## wurtzite aluminium nitride (P6_3mc, hexagonal), substitutional Cr impurity at the Al site (Cr_Al), charge -1, spin 2, about C3v symmetry, nucleus: Al with 4 N at 1.88 to 1.90 Å, 5.36 Å from the atom with the most spin, mean of 6 alike
HSE06 results
²⁷Al C_Q: 1.95 MHz
η_EFG: 0.48
spin density integrated over the atom's Voronoi cell: 0.000 electrons